Compound; Symmetry; Method; V/N [Å3/atom]
NdAsSe; Pnma, #62; r2SCAN+rVV10; 24.1
Sc9Pb2N6S2; P-3m1, #164; PBEsol; 14.5